Calculated properties

r2SCAN run on La2Ni4AsPN2 (Amm2) finished: average nearest-neighbor distance around P (CN = 6) = 2.309 angstrom